When InAlSe2(0 0 1) surface (space group C2/c) (22.1 Å film) is calculated with HSE06, the computed lowest direct bandgap is 1.570 eV.